When a surface O atom (bonded to 3 Hf, and to Si of the adsorbate; 2.5 Å below the adsorbate-free surface's top heavy atom) beside intact adsorbed SiH2 on amorphous HfO2 surface with OH at an areal density of 6.7 nm⁻² (surface coverage 0.84 nm⁻²) is calculated with PBEsol ΔSCF on r²SCAN+rVV10 geometries (remark: its lab check passed, but had no case like this; one small patch, and a learned potential made the glass; at best metastable, as a reacted form is lower; a bond of the surface opens), the binding energy Eb of the oxygen 1s level with respect to the vacuum level of the surface without adsorbates (calibrated to one measured line) is 535.27 eV and the O 1s BE shift from the substrate signal is 0.76 eV.

When a surface O atom (bonded to 3 La, and to C of the adsorbate; 0.4 Å above the adsorbate-free surface's top heavy atom) beside intact adsorbed acetylacetone (enol) on unfunctionalized (0001) face of hexagonal La2O3 (surface coverage 0.83 nm⁻²) is calculated with r²SCAN ΔSCF on r²SCAN+rVV10 geometries (remark: its lab check passed, but had no case like this; at best metastable, as a reacted form is lower; a little less sure, as it converged slowly), the binding energy Eb of the oxygen 1s level with respect to the vacuum level of the surface without adsorbates (calibrated to one measured line) is 535.17 eV.

We ran PBEsol ΔSCF on r²SCAN+rVV10 geometries on a surface O atom (bonded to 3 Zr, and to Si of the adsorbate; 0.5 Å below the adsorbate-free surface's top heavy atom) beside intact adsorbed SiH2(NHtBu)2 on bare m-ZrO2(-111) surface (surface coverage 0.75 nm⁻²) (remark: its lab check passed, but had no case like this) and found that its binding energy Eb of the oxygen 1s level with respect to the vacuum level of the surface without adsorbates (calibrated to one measured line) is 536.08 eV and its O 1s BE shift from the substrate signal is 0.74 eV.

We ran PBEsol ΔSCF on r²SCAN+rVV10 geometries on a surface O atom (bonded to Si, and to Hf of the adsorbate; 1.0 Å below the adsorbate-free surface's top heavy atom) beside reacted Hf(OiPr)4 (split into C9H21HfO3 (on O) and C3H7O (on Si)) on CH3-terminated amorphous SiO2 (4.1 Si-CH3 nm⁻²) (surface coverage 0.34 nm⁻²) (remark: its lab check passed, but had no case like this; one small patch, and a learned potential made the glass; other products may be lower) and found that its binding energy Eb of the oxygen 1s level with respect to the vacuum level of the surface without adsorbates (calibrated to one measured line) is 535.98 eV and its O 1s BE shift from the substrate signal is -1.32 eV.

We ran HSE06 ΔSCF on r²SCAN+rVV10 geometries on a surface O atom (bonded to 3 Zn; 2.7 Å below the adsorbate-free surface's top heavy atom) beside intact adsorbed aniline on fluorinated wurtzite ZnO(10-10) (F coverage 11.9 nm⁻²) (surface coverage 0.75 nm⁻²) (remark: its lab check passed, but had no case like this; the surface is metastable, as it has a lower form; a bond of the surface opens) and found that its binding energy Eb of the oxygen 1s level with respect to the vacuum level of the surface without adsorbates (calibrated to one measured line) is 536.64 eV and its O 1s BE shift from the substrate signal is -0.61 eV.

When a surface O atom (bonded to Si, and to Sn of the adsorbate; level with the adsorbate-free surface's top heavy atom) beside the adsorbed product of the step O-H* + Sn(NMe2)4 → O-Sn(NMe2)3* + HNMe2 on Si(100)-(2×1), with one OH and one H on each dimer, and every OH on the same side of the row (coverage 0.85 per nm²) is calculated with r²SCAN ΔSCF on r²SCAN+rVV10 geometries (remark: its lab check passed, but had no case like this; the surface is metastable, as it has a lower form; the product may have lower forms), the binding energy Eb of the oxygen 1s level with respect to the vacuum level of the surface without adsorbates (calibrated to one measured line) is 535.29 eV.

When an O atom (bonded to C and Zr; one of 4 alike) of intact adsorbed Zr(OMe)4 on hydroxylated α-Al2O3(0001), with 15.3 bridging OH per nm² (coverage 0.73 per nm²) is calculated with PBEsol ΔSCF on r²SCAN+rVV10 geometries (remark: its lab check passed, but had no case like this), the binding energy Eb of the oxygen 1s level with respect to the vacuum level of the surface without adsorbates (calibrated to one measured line) is 534.97 eV and the O 1s BE shift from the substrate signal is 0.63 eV.